Computed values

Q: What does HSE06-D3(BJ)//r2SCAN+rVV10 give for the reaction O-CrO2Cl* + H2O → O-CrO2(OH)* + HCl (co-reactant's ligand exchange; following O-H* + CrO2Cl2 → O-CrO2Cl* + HCl; the grafted Cr is bonded to one O of the surface) on silanol-terminated SiO₂(101) in the α-cristobalite structure, αOH = 4.9 OH/nm² (single silanols only) (surface supercell of 1.63 nm²) (remark: r2SCAN+rVV10 missed its lab check on barriers)?
A: The forward reaction barrier from the adsorbed state is 0.85 eV, the apparent barrier referenced to separated reactants is 0.19 eV, the reverse barrier from the adsorbed products is 0.30 eV and the max(Ej − Ei) over all states i and later states j of the reaction path, including the desorbed state is 0.93 eV.

Q: What does HSE06-D3(BJ)//r2SCAN+rVV10 give for the ligand transfer F* + CCl4 → Cl* + CFCl3, which hands Cl to a top Al atom (originally bonded to 2 O and 2 F) on a-Al₂O₃ surface, F surface density 7.2 nm⁻² (cell area 1.11 nm²) (remark: r2SCAN+rVV10 missed its lab check on barriers; a higher saddle may lie on the way; a lower path may exist; one patch of a glass that a learned potential made; the saddle may be that of another motion; the surface is metastable, as it has a lower form)?
A: The intrinsic barrier from the adsorbed state is 1.44 eV, the energy of the TS referenced to the separated reactants is 0.78 eV, the reverse barrier from the adsorbed products is 1.31 eV and the largest cumulative energy rise from any state to a later one on the reaction and desorption pathway is 1.44 eV.

Q: What does RPBE//r2SCAN+rVV10 give for the reaction GeH3SiH3(g) + H* → SiH3* + GeH4(g) (exchange with a surface group; the molecule's Si atom gives one of its own H atoms to the leaving group, and takes the surface's) at a surface Si atom on hydrogen-terminated Si(001)-2×1 surface (simulation cell of area 2.36 nm²) (remark: not checked against measurements; a lower path may exist)?
A: The barrier height ΔE‡ referenced to the adsorbed reactant state is 1.61 eV, the E(TS) − E(separated reactants) is 1.97 eV, the reverse barrier from the adsorbed products is 1.77 eV and the overall barrier Eb (biggest climb from any state to a downstream state, up to and including desorption) is 1.97 eV.

Q: What does rev-vdW-DF2//r2SCAN+rVV10 give for the etch step (*Ge)2(*GeBr)GeBr + Br(g) → Ge-Br-Ge, with the radical bridging the two atoms whose bond has parted (Br• breaking the Ge-Ge dimer bond) on Ge(100)-(2×1):Br with one Br on each dimer atom (cell area 1.28 nm²) (remark: r2SCAN+rVV10 missed its lab check on barriers; a barrierless path may exist; semilocal DFT tends to lower or remove radicals' barriers; the saddle may be that of another motion)?
A: The activation energy from the initial state is 0.10 eV, the ETS − E_intermediate for the reverse step is 0.64 eV and the overall barrier (largest rise from any state to a later one) is 0.10 eV.

Q: What does r2SCAN+rVV10 give for the ligand transfer F* + B(CH3)3 → CH3* + BF(CH3)2, which hands CH3 to a top Al atom (originally bonded to 4 F and 2 O) on amorphous form of AlOF (cell area 1.39 nm²) (remark: this method missed its lab check on barriers; one site of one small amorphous model; the starting site has a lower form)?
A: The intrinsic barrier from the adsorbed state is 1.49 eV, the energy of the TS referenced to the separated reactants is 0.99 eV and the reverse barrier from the adsorbed products is 0.13 eV.

Task: estimate the RPBE//r2SCAN+rVV10 result for the reaction SH* → S* + H* (decomposition of an adsorbed fragment; the group's H moves to a surface As atom that is bonded to its site) at two bonded surface atoms (Ga-SH and As-H) on otherwise clean GaAs(110) (1.35 nm² cell) (remark: r2SCAN+rVV10 missed its lab check on barriers).
Answer: activation barrier 1.87 eV and Ea,rev 0.67 eV

Task: estimate the RPBE//r2SCAN+rVV10 result for the ligand transfer F* + Al(C2H5)3 → C2H5* + AlF(C2H5)2, which hands C2H5 to a top Sc atom (originally bonded to 5 F) on ScF₃(100), fivefold site (cell area 1.62 nm²) (remark: r2SCAN+rVV10 missed its lab check on barriers; no saddle was found; the product has a lower form).
Answer: intrinsic barrier from the adsorbed state 1.78 eV

Q: What does r2SCAN+rVV10 give for the reaction Cl* + H* → HCl(g) (recombinative desorption) at facing atoms of two dimer rows (Ge-Cl and Sn-H) on otherwise H-covered Ge(001)-2×1 (2.56 nm² cell) (remark: this method missed its lab check on barriers)?
A: The activation barrier is 1.94 eV, the reverse barrier from the adsorbed products is 0.09 eV and the max(Ej − Ei) over all states i and later states j of the reaction path, including the desorbed state is 2.06 eV.

Q: What does HSE06-D3(BJ)//r2SCAN+rVV10 give for the reaction Cl* + H* → HCl(g) (recombinative desorption) at two bonded surface atoms (C-Cl and C-H) on otherwise H-covered diamond(110) (1.07 nm² cell) (remark: r2SCAN+rVV10 missed its lab check on barriers; a higher saddle may lie on the way; the saddle may be that of another motion)?
A: The activation barrier is 2.44 eV, the reverse barrier from the adsorbed products is 0.05 eV and the max(Ej − Ei) over all states i and later states j of the reaction path, including the desorbed state is 2.58 eV.

Task: estimate the rev-vdW-DF2//r2SCAN+rVV10 result for the ligand transfer F* + AlCl(CH3)2 → Cl* + AlF(CH3)2, which hands Cl to a top Pb atom (originally bonded to 7 F) on β-PbF2(111) (1.35 nm² cell) (remark: r2SCAN+rVV10 missed its lab check on barriers; may include a rearrangement of the surface; no saddle was found; the barrier may be largely the molecule's release from another site).
Answer: intrinsic barrier from the adsorbed state 1.40 eV

Q: What does r2SCAN+rVV10 give for the ligand transfer O* + COF2 → O-COF* + F*, which hands F to a top Ti atom (originally bonded to 5 O) on pristine rutile TiO₂(110) (cell area 1.15 nm²) (remark: not checked against measurements; sensitive to the slab's thickness)?
A: The intrinsic barrier from the adsorbed state is 0.87 eV, the energy of the TS referenced to the separated reactants is -0.40 eV and the reverse reaction barrier is 2.10 eV.

Task: estimate the rev-vdW-DF2//r2SCAN+rVV10 result for the reaction N-H* + In(NMe2)3 → N-In(NMe2)2* + HNMe2 (first ligand exchange) on β-Si3N4(0001) with 6.0 NH2 and 6.0 NH per nm² (1.50 nm² cell) (remark: r2SCAN+rVV10 missed its lab check on barriers).
Answer: barrier height ΔE‡ referenced to the adsorbed reactant state 0.45 eV, E(TS) − E(separated reactants) -0.78 eV, reverse barrier from the adsorbed products 0.76 eV and overall barrier Eb (biggest climb from any state to a downstream state, up to and including desorption) 0.50 eV

Task: estimate the RPBE//r2SCAN+rVV10 result for the reaction Ti(NMe2)4 → Ti(NMe2)3* + NMe2* (dissociative adsorption) on Re(0001) surface, no adsorbates or surface termination groups (surface supercell of 1.05 nm²) (remark: r2SCAN+rVV10 missed its lab check on barriers).
Answer: forward reaction barrier from the adsorbed state 0.74 eV, apparent barrier referenced to separated reactants 1.16 eV, Ea,rev 0.25 eV and overall energy barrier (largest rise from any state to a later one) 1.16 eV

Task: estimate the HSE06-D3(BJ)//r2SCAN+rVV10 result for the etch step *HfF + HF(g) → *HfF-F + H (on 1 O), where F is shared with Hf (HF splitting its H-F bond; once the site has reacted with 1 HF) on clean m-HfO₂(1̄11) (cell area 1.31 nm²) (remark: not checked against measurements; a higher saddle may lie on the way; the saddle covers only a later part of the step).
Answer: activation energy from the initial state 0.12 eV and energy of the TS referenced to the separated reactants -1.32 eV

Q: What does RPBE//r2SCAN+rVV10 give for the etch step *RuCl3 + *Cl → RuCl4(g) (the Ru is an adatom, and takes Cl from the terrace) on RuAl(110) surface carrying 6.0 Cl atoms per nm² on its terrace (cell area 1.00 nm²) (remark: not checked against measurements; its electronic state is in doubt; r2SCAN+rVV10's magnetism here may be an artefact; the saddle may be that of another motion)?
A: The activation barrier is 0.35 eV and the reverse barrier from the adsorbed products is -0.01 eV.